Computed values

We ran r2SCAN on CrFe8 (space group No. 139) and found that its number of electrons in occupied 3d states per Cr atom is 5.0, its E_F-referenced center of mass of the occupied Cr 3d partial DOS is -3.13 eV, its number of electrons in occupied 3d states per Fe atom is 6.8 and its E_F-referenced center of mass of the occupied Fe 3d partial DOS is -2.56 eV. When GeIn3Sr4 (space group No. 25) is calculated with r2SCAN, the number of electrons in occupied 4p states per Ge atom is 3.7 and the E_F-referenced center of mass of the occupied Ge 4p partial DOS is -1.46 eV. We ran r2SCAN on Ru7Si6Zr4 (space group No. 229) and found that its number of electrons in occupied 4d states per Zr atom is 2.9, its E_F-referenced center of mass of the occupied Zr 4d partial DOS is -2.93 eV, its number of electrons in occupied 4d states per Ru atom is 7.4, its E_F-referenced center of mass of the occupied Ru 4d partial DOS is -2.74 eV, its number of electrons in occupied 3p states per Si atom is 2.8 and its E_F-referenced center of mass of the occupied Si 3p partial DOS is -3.55 eV. When La3CoIn (space group C2/m) is calculated with r2SCAN, the number of electrons in occupied 5s states per In atom is 1.2, the E_F-referenced center of mass of the occupied In 5s partial DOS is -5.36 eV, the number of electrons in occupied 5p states per In atom is 2.1 and the E_F-referenced center of mass of the occupied In 5p partial DOS is -1.42 eV. When Ba4F2O3 (space group No. 12) is calculated with r2SCAN, the number of electrons in occupied 5p states per Ba atom is 5.9, the band center ε_5p − E_VBM of occupied Ba states is -10.95 eV, the number of electrons in occupied 2p states per O atom is 5.5, the band center ε_2p − E_VBM of occupied O states is -0.60 eV, the number of electrons in occupied 2p states per F atom is 5.8 and the band center ε_2p − E_VBM of occupied F states is -4.02 eV. We ran r2SCAN on AsSTi (space group No. 71) and found that its number of electrons in occupied 3d states per Ti atom is 2.8, its E_F-referenced center of mass of the occupied Ti 3d partial DOS is -2.52 eV, its number of electrons in occupied 4s states per As atom is 1.6, its E_F-referenced center of mass of the occupied As 4s partial DOS is -11.07 eV, its number of electrons in occupied 4p states per As atom is 3.5 and its E_F-referenced center of mass of the occupied As 4p partial DOS is -3.43 eV. When Ni2MnGe (space group Cmcm) is calculated with r2SCAN, the number of electrons in occupied 4p states per Ge atom is 3.2 and the E_F-referenced center of mass of the occupied Ge 4p partial DOS is -4.48 eV. We ran r2SCAN+U on La5O12V2 (space group No. 5) and found that its number of electrons in occupied 5d states per La atom is 1.1, its band center ε_5d − E_VBM of occupied La states is -3.15 eV, its number of electrons in occupied 4f states per La atom is 0.2, its band center ε_4f − E_VBM of occupied La states is -2.21 eV, its number of electrons in occupied 3d states per V atom is 2.9 and its band center ε_3d − E_VBM of occupied V states is -4.14 eV.